* Rb2Ag(SCN)3 (space group P21/c), (110) surface, ending in Rb over N and N: r2SCAN meta-GGA outer atoms move out from slab middle (Rb) -0.30 Å
* BaAg (space group Pnma), (101) surface, ending in Ba over Ba and Ag: r2SCAN meta-GGA tensile surface stress averaged over directions 0.7 N/m
* RhAs2 (space group P21/c), N on As's site, site 4e at 0.16 0.13 0.82, in the growth that favours it most: r2SCAN with HSE06 band edges formation energy with Fermi level at valence band top (charge +2) 3.67 eV, formation energy with Fermi level at valence band top (charge 0) 3.31 eV
* YNb₀.₉Ta₀.₁O₄ (space group #15), random solid solution: r2SCAN meta-GGA volume 12.3 Å³/atom
* CuO₃Si (space group #51): r2SCAN+rVV10 formation energy -2.10 eV/atom
* O₄VZr (space group #12), (001) slab, terminated by O over O and ZrV: r2SCAN+U outer atoms move out from slab middle (O) 0.05 Å
* BaBr₆Th (space group #51), Brᵢ defect, defect formation energy minimized over growth conditions: r2SCAN+rVV10 with HSE06 band edges formation energy with Fermi level at valence band top (charge +1) 1.22 eV, formation energy with Fermi level at valence band top (charge 0) 2.57 eV, formation energy with Fermi level at valence band top (charge -1) 3.93 eV
* AgS₄YZr (space group #74): r2SCAN meta-GGA formation energy -1.68 eV/atom
* AgInS₂ (space group #33), (010) slab, terminated by AgInS₂ over AgInS₂, from the bulk band edges: r2SCAN meta-GGA ionization potential 6.00 eV
* AlGaO₃ (space group #155), Oᵢ defect, defect formation energy minimized over growth conditions: r2SCAN with HSE06 band edges (remark: further charges may be stable) formation energy with Fermi level at valence band top (charge +1) 3.03 eV, formation energy with Fermi level at valence band top (charge 0) 4.48 eV, formation energy with Fermi level at valence band top (charge -1) 8.80 eV, formation energy with Fermi level at valence band top (charge -2) 12.23 eV
* Ga₄LaNaS₈ (space group #70), Va_S defect, 32h site at (0.0, 0.0, 0.58), under the most favorable growth conditions for the defect: r2SCAN with HSE06 band edges (remark: further charges may be stable) formation energy with Fermi level in mid gap 1.61 eV
* Al2Ge2O7 (space group C2/c), N on O's site, site 8f at 0.1 0.08 0.1: HSE06 hybrid DFT transition level above valence band (0/-1) 2.74 eV, transition level below conduction band (0/-1) 2.88 eV